Simulation summary

compound  symmetry  system  method  remark  magnetic moment [μB/atom]
K2NiF4-type La2NiO4  -  +2% biaxial strain in the (001) plane, other dimensions held  r2SCAN  -  0.29
FeLaO6SnSr  Pc  -  HSE06  not the ground state  0.50
Fe3MnPt12  Im-3m  -  PBEsol  not the ground state  1.09
CFe2SnW  P4/mmm  on the lattice of Fe2CrCSn  rMGGAC  -  0.80
CoC4N2H4Br2  Cmmm  -  rVV10  -  0.08
Mn3Se2Sn2  R-3m  spins alternating (0001) planes  r2SCAN  -  0.00
Hf4Fe3Pt  Pmmm  spins ferromagnetic  r2SCAN  -  0.23
CrF6Zn  R-3  -  PBEsol  -  0.25
Co2FePd3  Pmm2  -1% uniaxial strain along [001]  PBEsol  -  1.27
Hf2Mn3Mo  R-3m  -  SCAN  doubtful  0.67
C8CrTa4WZr2  P-1  -  vdW-DF-cx  -  0.11
NTi  P-6m2  on the lattice of MoN  OFR2  -  0.39
As2Cu2Er  P-3m1  on the lattice of UCu2As2  HSE06  -  0.58
CuO6Zn5  P3m1  -  r2SCAN  -  0.08
AgNi3  Pm-3m  -  BLYP  -  0.40
Ni3Pd3Pt2  R3m  spins alternating (11-20) planes  rMS-RPBEl  -  0.00
Ag3Al3Co2  P4/mmm  at 2.5 GPa  HSE06  -  0.34
V3Ni  Pm-3n  on the lattice of V3Ir  rVV10  doubtful  0.00
MgNi5Sn  P4/mmm  on the lattice of MgPd5Sn  LAK  -  0.24
CoNi5  P2/m  -  PBEsol+SOC  -  0.78
ReSe2Te4W2  P3m1  -  LDA  doubtful  0.00
Cs2LiCrH6  P-3m1  spins ferromagnetic  LDA+SOC  -  0.30
Co2FeNi2Pt  Amm2  Amm2 order with 71% unlike pairs  OFR2  -  1.33
Fe2Rh8Zn2SnPb3  I4/mmm  +1.6% uniaxial strain along [001]  PBEsol  -  0.49